{"compound": "aqueous [Cd(SO4)(OH)(H2O)3]⁻ ion", "system": "distorted trigonal bipyramidal, singlet, ligand bound by 1 sulfuryl O; ligand, in any protonation state: sulfate", "method": "B3LYP-D4/C-PCM with no outer waters", "highest harmonic wavenumber [cm-1]": 3830}
{"compound": "aqueous conversion of [Ce(C4H5NO4)(H2O)6]⁺ (tricapped trigonal prismatic, doublet, ligand bound by 1 amine N and 2 carboxyl O) to [Ce(C4H6NO4)(OH)(H2O)6]⁺ (square antiprismatic, doublet, ligand bound by 1 carboxyl O, protonated at amine N)", "system": "balanced by liquid water; ligand, in any protonation state: L-aspartate", "method": "LC-ωPBE-D3(BJ)/SMD//B3LYP-D4 with no outer waters", "remark": "not checked against measurements", "standard Gibbs energy change at 25 °C [kJ/mol]": 33.9}
{"compound": "a-InGaO (In:Ga = 2:1)", "system": "In atom (bonded to 5 O; 3.48 Å from the defect) at an O vacancy holding one H (charge -1; as H on metal; the missing O was bonded to 2 In and 1 Ga; nearest metals In at 1.6 Å, Ga at 1.8 Å, In at 2.2 Å, In at 3.5 Å and In at 3.5 Å)", "method": "HSE06 on r²SCAN geometries", "remark": "such values missed their lab check, which had only other elements; a learned potential made the glass; it may ionize in a larger cell; metals trap two of the electrons, and in HSE06 such forms are almost never as stable as charge +1", "quadrupole coupling C_Q of ¹¹⁵In [MHz]": -248}
{"compound": "zinc-blende ZnS(110), with one H2S for each top Zn, a third of them split into SH and H", "system": "reaction S-H* + AlMe3 → S-AlMe2* + CH4 (first ligand exchange), 1.22 nm² cell", "method": "transition-state theory on rev-vdW-DF2//r²SCAN+rVV10", "remark": "r2SCAN+rVV10 missed its lab check on barriers; the reference surface relaxed to a lower form", "log10 of the rate constant of crossing the barrier in s⁻¹ (from the adsorbed state, 100 °C)": 9.4, "log10 of the rate constant of crossing the barrier in s⁻¹ (from the adsorbed state, 200 °C)": 10.0, "log10 of the rate constant of crossing the barrier in s⁻¹ (from the adsorbed state, 300 °C)": 10.4, "log10 of the rate constant of crossing the barrier in s⁻¹ (from the adsorbed state, 400 °C)": 10.7}
{"compound": "β-ZrF4(100) with one added ZrF4 unit", "system": "reaction Zr* + 4 F* + 2 THF(g) → ZrF4(THF)2(g) at the added Zr atom (originally bonded to 6 F), 1.54 nm² cell", "method": "RPBE//r²SCAN+rVV10", "remark": "not checked against measurements", "overall reaction energy per atom removed [eV]": -0.96}
{"compound": "monoclinic HfO2", "space_group": "P2_1/c", "system": "complex formed by Nb replacing Hf and Sn replacing Hf, charge 0, spin 1/2, about C1 symmetry, nucleus: Sn with 7 O at 2.03 to 2.36 Å, part of the defect, 3.4 Å from the atom with the most spin", "method": "hybrid DFT (HSE06)", "remark": "the isotropic part lacks core polarization", "isotropic ¹¹⁹Sn hyperfine coupling a [MHz]": -1199, "axial ¹¹⁹Sn hyperfine coupling b (A∥ = a + 2b) [MHz]": -10.2}
{"compound": "added oxygen atom in amorphous ZrB2", "system": "in one cell, at the most stable site, with nearby atoms Zr 2.15, Zr 2.16, Zr 2.16, Zr 2.30, Zr 2.49 Å away", "method": "DFT (r2SCAN)", "remark": "a most stable site has a host atom moved to another place, and a lower one may have been missed; a learned potential made the glass", "Bader charge of O [e]": -1.39, "rough partial volume of O [Å³]": 8.8, "largest displacement of a host atom (one of B) [Å]": 1.70}
{"compound": "cubic Mo", "space_group": "Im-3m", "system": "(100) cleavage through a layer of substitutional Cu on Mo sites, 2.52 Cu per nm² or 1 per 4 primitive cells of the plane, neutral cell, cut between atomic planes 1.58 Å apart", "method": "PBEsol on rescaled r²SCAN geometries", "remark": "not checked against measurements; may be of another magnetic state", "relaxed work of separation (both faces together) [J/m²]": 6.28}
{"compound": "clean C54-TiSi2(001)", "system": "C atom (bonded to 2 F and 2 C; one of 4 alike) of intact adsorbed octafluorocyclobutane, coverage 0.64 per nm²", "method": "PBEsol ΔSCF on r²SCAN+rVV10 geometries", "remark": "its lab check passed, but had no case like this; the thin slab distorts; the surface is metastable, as it has a lower form; at best metastable, as a reacted form is lower", "core-level C 1s binding energy (from the Fermi level, calibrated to one measured line) [eV]": 290.55}
{"compound": "Si0.5Ge0.5(100)-(2×1):H (one H per dimer atom)", "system": "etch step (*Si)SiH3 → *SiH + SiH2(g) (SiH2 leaving; once the site has reacted with 2 H2), at the Si that starts bonded to H at 1.48, H at 1.48, H at 1.49 and Si at 2.35 Å, whose 1.48 Å bond breaks, whose 2.35 Å bond breaks, 1.22 nm² cell", "method": "rev-vdW-DF2//r²SCAN+rVV10", "remark": "r2SCAN+rVV10 missed its lab check on desorption; may include the relief of strain in an etched pit; one random arrangement of the alloy", "reaction energy (to the separated products) [eV]": 2.56}
{"compound": "intergranular diffusion of Cl in fcc Ir along the (321)[-111] symmetric tilt CSL boundary (Σ7)", "method": "DFT (PBEsol)", "remark": "the same calculation in r2SCAN missed its lab check", "segregation energy from its most stable site in bulk Ir (negative if bound) [eV]": -2.20}
{"compound": "hexagonal NbSi2", "space_group": "P6_222", "system": "Cu diffusing by the vacancy mechanism, on Si's site, paired with a vacancy of Si", "method": "RPBE on r²SCAN geometries", "remark": "not checked against measurements; activation energies built on it missed their lab check", "migration barrier (along [001]) [eV]": 0.72, "upper bound on the migration barrier (in all three dimensions) [eV]": 0.96, "top of the highest hop in which the guest moves (above the lowest guest-vacancy pair) [eV]": 0.72}
{"compound": "W substituting for Ti at the coincidence interface of C54 TiSi2(001) with bcc Ta(110)", "system": "most stable site, one solute atom per 1.18 nm², matched at 6:15 surface cells, rotated by 10.7°, Ta strained by 1.6% and 0.2%, with a the shortest axis and c the longest", "method": "DFT (r2SCAN)", "remark": "an idealized interface, with no sites tried inside the Ta", "shortest W-Si distance from the solute [Å]": 2.55, "shortest W-Ta distance from the solute [Å]": 2.97, "shortest W-Ti distance from the solute [Å]": 3.07, "Bader charge of the W solute [e]": -0.07, "Voronoi volume of the W solute [Å³]": 14.5}
{"compound": "InP(110) + 0.7 O/nm² (adsorbed on the bare surface)", "system": "reaction 1/2 O2(g) → O(surface), 1.47 nm² cell", "method": "HSE06//r²SCAN+rVV10", "remark": "r2SCAN+rVV10 missed its lab check on metals; this coverage is unstable against its neighbours, or a lower structure was missed", "mean reaction energy (from zero up to this coverage) [eV]": -1.54}
{"compound": "the gas-phase dissociative ionization e⁻ + PdCl2(tmeda) → PdCl2⁺ + tmeda + 2 e⁻", "system": "tmeda: tetramethylethylenediamine", "method": "PBE0-D3(BJ)//ωB97X-D3(BJ)", "remark": "not checked against measurements", "thermochemical threshold energy at 0 K [eV]": 13.40}
{"compound": "4H-CSi", "space_group": "P6_3mc", "system": "complex formed by a Si antisite on the C site and N in an interstitial position, 4H polytype, charge +1, C1 symmetry, local vibrational mode: the 5th highest of 5, in a phonon gap", "method": "DFT (r2SCAN)", "remark": "its lab check passed, but had no case like this", "isotope shift of the harmonic wavenumber (³⁰Si in place of ²⁸Si at the defect's Si) [cm-1]": -4.0}
{"compound": "zircon (O4SiZr)", "system": "Na replacing Zr", "method": "DFT (r2SCAN)", "Bader charge of the Na atom (defect charge +1) [e]": 0.88, "Bader charge of the Na atom (defect charge -1) [e]": 0.88, "Bader charge of the Na atom (defect charge -3) [e]": 0.88}
{"compound": "Cu adatom on Nb(100)", "method": "transition-state theory on RPBE with r²SCAN+rVV10's prefactor", "remark": "the same calculation in r2SCAN+rVV10 missed its lab check on barriers", "rate per path of hopping in the easiest direction (25 °C) [s⁻¹]": 2100, "rate per path of hopping in the easiest direction (100 °C) [s⁻¹]": 140000, "rate per path of hopping in the easiest direction (250 °C) [s⁻¹]": 1.8e+07, "rate per path of hopping in the easiest direction (400 °C) [s⁻¹]": 2.6e+08}
{"compound": "a-InGaO (In:Ga = 1:5)", "system": "H atom (of a hydroxyl; nearest O at 1.027 and 1.52 Å; its O has Ga at 1.84 Å (which has 4 O), Ga at 1.89 Å (5 O)) at interstitial H (charge +1; as a hydroxyl; nearest metals Ga at 2.3 Å, Ga at 2.5 Å, In at 2.8 Å, Ga at 2.8 Å and In at 3.3 Å)", "method": "DFT (r2SCAN)", "remark": "such values missed their lab check, which had only other elements; a learned potential made the glass; includes a lasting rearrangement of the glass", "quadrupole coupling C_Q of ²H [MHz]": 0.140, "field-gradient asymmetry η": 0.20}
{"compound": "hydroxylated β-Ga2O3(010), with 5.8 terminal OH and 5.8 bridging OH per nm²", "system": "surface O atom (bonded to 2 Ga, and to Al of the adsorbate; 1.8 Å below the adsorbate-free surface's top heavy atom) beside the adsorbed product of the step O-H* + AlMe2(OiPr) → O-AlMe(OiPr)* + CH4, coverage 0.73 per nm²", "method": "PBEsol ΔSCF on r²SCAN+rVV10 geometries", "remark": "its lab check passed, but had no case like this; the product may have lower forms", "core-level O 1s binding energy (from the vacuum level of the adsorbate-free surface, calibrated to one measured line) [eV]": 535.72, "core-level O 1s binding-energy shift (relative to the substrate's own line) [eV]": -0.05}
{"compound": "Al vacancy near the interface of Si3N4 on polar Al0.25Ga0.75N surfaces", "system": "3.9 Å into the Al0.25Ga0.75N from interface 2, the N face, (000-1), of Al0.25Ga0.75N against Si3N4, at a site bonded to 4 N, Fermi level at the VBM of Al0.25Ga0.75N, against fcc Al", "method": "HISS", "remark": "one site in one model; the defect moves or rebonds away from this site; not converged with the cell's size; a hybrid's energy for a metal is a doubtful reference; not checked against measurements", "formation energy (charge -3) [eV]": 17.15}
{"compound": "clean Si(001)-2×1, calculated in a cell of four dimers", "system": "neutral S atom on Si's site, 1.18 nm² cell", "method": "HSE06-D3(BJ)//r²SCAN+rVV10", "remark": "r2SCAN+rVV10 missed its lab check; its electronic state is in doubt", "segregation energy from the ninth atomic layer to the top atomic layer (negative if favourable) [eV]": -3.33, "segregation energy from the ninth atomic layer to the second atomic layer (negative if favourable) [eV]": -1.43, "segregation energy from the ninth atomic layer to the third atomic layer (between the dimer rows) (negative if favourable) [eV]": -0.22, "segregation energy from the ninth atomic layer to the third atomic layer (under a dimer row) (negative if favourable) [eV]": -1.34}
{"compound": "Bi_2 on clean β-Si3N4(0001)", "system": "lowest form found, unreacted with the surface", "method": "r²SCAN+rVV10", "remark": "this method missed its lab check; the surface is metastable, as it has a lower form", "binding energy per atom against isolated adatoms (positive if bound) [eV]": 0.57, "energy to detach one atom as an isolated adatom [eV]": 1.14, "binding energy per atom against free atoms (positive if bound) [eV]": 3.40}
{"compound": "Al(C2H5)3* → Al(C2H5)2* + C2H5* on Al-terminated Al3Ta(110) with 2.9 N(CH3)2 nm⁻² preadsorbed", "system": "1.4 nm² cell", "method": "r²SCAN+rVV10//rev-vdW-DF2", "remark": "the same calculation in rev-vdW-DF2 missed its lab check on clean surfaces' barriers; the layer rearranges into a higher form than its reference, and a lower one may exist; it binds differently on the clean surface; the clean surface's value is doubtful", "energy of the transition state less that on the clean surface, both relative to the gas [eV]": 0.86}
{"compound": "a-In-Hf-Zn-O (In:Hf:Zn = 3:1:2) containing an H_i defect", "system": "145-atom sample no. 3", "method": "DFT (r2SCAN)", "remark": "a learned potential made the glass; the activation energy is too high, to judge by measurements on In-Ga-Zn oxides", "long-range migration barrier from the deepest site (charge +1) [eV]": 1.22}
{"compound": "reaction Al(Me-amd)(C2H5)* → Al(C2H5)* + Me-amd* on Al/Cu-terminated η2-CuAl(001) (axes b < c < a)", "system": "Me-amd: N,N'-dimethylacetamidinate", "method": "RPBE//rev-vdW-DF2", "remark": "this method puts whole depositions too far uphill", "reaction energy (each species adsorbed separately) [eV]": -0.02}
{"compound": "Ga_Si near the Si4O5N2/Si(001) interface", "system": "1.6 Å into the amorphous Si4O5N2 from interface 2, at a site bonded to 1 N + 3 O, Fermi level at the VBM of Si, against α-Ga and Si", "method": "hybrid DFT (HSE06)", "remark": "one site in one model; a hybrid's energy for a metal is a doubtful reference; not checked against measurements", "formation energy (charge -1) [eV]": 3.77}
{"compound": "reaction NiH(tmeda)Cl* + H* → Ni(tmeda)Cl* + H2* on Al-terminated NiAl(100)", "system": "tmeda: tetramethylethylenediamine", "method": "rev-vdW-DF2", "remark": "this method missed its lab check; the saddle has no imaginary mode on a rigid slab", "activation barrier from the separately adsorbed reactants [eV]": 1.63}
{"compound": "hexagonal Al5W", "space_group": "P6_322", "system": "complex formed by C in an interstitial position and a vacant Al site, vacancy on the 6g Al site", "method": "r²SCAN + defect scattering theory", "remark": "not checked against measurements; only the initial slope, as a whole at.% may add far less", "residual resistivity in the dilute limit (averaged over directions) [μΩ cm per at.%]": 51.3, "residual resistivity in the dilute limit (along a) [μΩ cm per at.%]": 46.2, "residual resistivity in the dilute limit (along c) [μΩ cm per at.%]": 61.4}
{"compound": "hexagonal N6Ta5", "space_group": "P6_3/mcm", "system": "Be replacing Ta, the lowest of the inequivalent sites", "method": "RPBE on r²SCAN geometries", "remark": "not checked against measurements", "solution energy (against bulk Be and bulk Ta) [eV]": -0.10}
{"compound": "SiH3CH3* → CH3* + SiH3* on Si-terminated NiSi2(111) with 5.2 CH2CHCH2 nm⁻² preadsorbed", "system": "1.15 nm² cell", "method": "r²SCAN+rVV10//rev-vdW-DF2", "remark": "the same calculation in rev-vdW-DF2 missed its lab check on clean surfaces' barriers; the layer has a lower arrangement that the search missed; the barrier may be too high, as the path starts above the reactants' lowest state; the layer rearranges into a higher form than its reference, and a lower one may exist; the search may have missed a lower arrangement of the layer; it binds differently on the clean surface", "energy of the transition state less that on the clean surface, both relative to the gas [eV]": 1.63}
{"compound": "Ga vacancy (V_Ga) near the heterojunction of pseudomorphic In0.5Ga0.5As with InP(001)", "system": "2.3 Å into the In0.5Ga0.5As from interface 1, at a site bonded to 4 As", "method": "HISS", "remark": "one site in one model; shallow levels aren't counted; the defect moves or rebonds away from this site", "stable charge with the Fermi level at the VBM of In0.5Ga0.5As [e]": 3, "stable charge with the Fermi level at the CBM of In0.5Ga0.5As [e]": -3}